Ca2Ni2O5 [Pbam]; r²SCAN+U; volume dependence of the magnetic moment, ∂ln m/∂ln V 1.54; bulk modulus 121 GPa